Task: estimate the PET-OMat-S (machine-learned potential) result for BaSrNiH₄ (Cmcm).
Answer: formation energy -0.4 eV/atom

Q: What does HSE06 give for μ-Ta₇Ni₆ (remark: doubtful: it includes the strain energy of another functional's geometry)?
A: The formation energy is -0.2 eV/atom.

Task: estimate the rev-vdW-DF2 result for Hf₃TiSe₈ (P3̄m1).
Answer: formation energy -1.3 eV/atom

Q: What does PBEsol give for La4Pt6ZnHgSn8 (I-42m)?
A: The formation energy is -0.8 eV/atom.

Task: estimate the r2SCAN+rVV10 result for BaSe₂O₅ (C2/c) (remark: doubtful: it includes the strain energy of another functional's geometry).
Answer: formation energy -1.6 eV/atom

Task: estimate the HSE06+D3(BJ) result for SnAu₂F₈ (P1̄) (remark: doubtful: it includes the strain energy of another functional's geometry).
Answer: formation energy -1.5 eV/atom

Q: What does MACE-MPA-0 (machine-learned potential) give for Gd₄MnFe₃Si₄ (I4̄2m)?
A: The formation energy is -0.6 eV/atom.

Task: estimate the PBEsol result for Ag₄SiCO₆ (Pm).
Answer: formation energy -1.1 eV/atom

Task: estimate the BEEF-vdW result for YSc₂Al (P4mm) (remark: doubtful: it includes the strain energy of another functional's geometry).
Answer: formation energy -0.2 eV/atom

Task: estimate the r2SCAN result for Sr₅CaHfO₈ (Immm).
Answer: formation energy -3.2 eV/atom

Task: estimate the PBEsol result for Ti8Al2CN3O2 (Cm).
Answer: formation energy -1.7 eV/atom

Task: estimate the HSE06 result for BaSr₂Ag₆ (P6/mmm) (remark: doubtful: it includes the strain energy of another functional's geometry).
Answer: formation energy -0.3 eV/atom

Q: What does PET-MAD-S 1.6 (machine-learned potential) give for AgAl₃As₂Se₂ (P4̄m2)?
A: The formation energy is -0.7 eV/atom.

Q: What does HSE06 give for Sc₃PdO (I4/mcm) (remark: doubtful: it includes the strain energy of another functional's geometry)?
A: The formation energy is -1.7 eV/atom.

Task: estimate the r2SCAN result for CoIr2Cu3Al3 (Fmm2).
Answer: formation energy -0.4 eV/atom

Task: estimate the r2SCAN result for Hf₄Ni₄BiSb₃ (Fmm2) (remark: doubtful: it includes the strain energy of another functional's geometry).
Answer: formation energy -0.4 eV/atom

Q: What does rev-vdW-DF2 give for Y₄Ag₂ZnAl (R3̄m) (remark: doubtful: it includes the strain energy of another functional's geometry)?
A: The formation energy is -0.4 eV/atom.

Q: What does SOGGA give for Cs₂CeIBr₅ (Cm)?
A: The formation energy is -1.8 eV/atom.

Q: What does SevenNet-0 (machine-learned potential) give for Li₅CuO₄ (P1̄)?
A: The formation energy is -1.5 eV/atom.

Q: What does PBEsol give for In₅PAs₄ (I4/mmm)?
A: The formation energy is 0.0 eV/atom.

Q: What does r2SCAN give for In₅NP₃As (Cm)?
A: The formation energy is -0.2 eV/atom.

Q: What does MACE-MPA-0 (machine-learned potential) give for TaWS4 (Pmmn) (remark: doubtful: it includes the strain energy of another functional's geometry)?
A: The formation energy is -0.9 eV/atom.

Q: What does HSE06 give for Ti₆CrMnIr₄ (Amm2)?
A: The formation energy is -0.7 eV/atom.

Q: What does WC give for CuTiGe (P6₃mc) (remark: doubtful: it includes the strain energy of another functional's geometry)?
A: The formation energy is -0.4 eV/atom.

Task: estimate the PET-OMat-S (machine-learned potential) result for MoWCoNi4Cu (I4mm).
Answer: formation energy 0.2 eV/atom

Task: estimate the PBEsol result for Fe₂Co₂Pd₄As₃P (Fmm2).
Answer: formation energy -0.4 eV/atom

Q: What does HSE06 give for Y5ScAsS5 (P1)?
A: The formation energy is -2.1 eV/atom.

Task: estimate the MACE-MPA-0 (machine-learned potential) result for YInO3 (P63cm).
Answer: formation energy -2.7 eV/atom

Q: What does OFR2 give for ScRh₂Pt (P4/mmm) (remark: doubtful: it includes the strain energy of another functional's geometry)?
A: The formation energy is -0.8 eV/atom.

Task: estimate the HSE06 result for KLi₂As (Pmmn).
Answer: formation energy -0.7 eV/atom

Q: What does r2SCAN+D3(BJ) give for Ti₄TaNbP₂ (Amm2)?
A: The formation energy is -0.9 eV/atom.

Task: estimate the r2SCAN result for Ag₄Te₃SeS₂ (Cm).
Answer: formation energy 0.0 eV/atom